Compound; Symmetry; Case; Method; Result
tetragonal Mg₄Ag₅Cd; P4/mmm; -; RPBE; "DFT (RPBE) adsorption energy for H* 0.239 eV; CO adsorption energy (RPBE) -0.10 eV; H adsorption energy minus CO adsorption energy (RPBE) 0.34 eV"
tetragonal ScMg₂Ni; I4/mmm; (001) facet; RPBE; DFT (RPBE) adsorption energy for H* -0.35 eV
isoferroplatinum (FePt₃); -; (111) facet; RPBE; "DFT (RPBE) adsorption energy for H* -0.35 eV; DFT (RPBE) adsorption energy for S* -1.414 eV; RPBE adsorption energy difference E_ads(H) − E_ads(S) 1.06 eV"
tetragonal PdBe₃; I4/mmm; (112) facet; RPBE; "DFT (RPBE) adsorption energy for H* -0.58 eV; OH adsorption energy (RPBE) -1.61 eV; H adsorption energy minus OH adsorption energy (RPBE) 1.03 eV"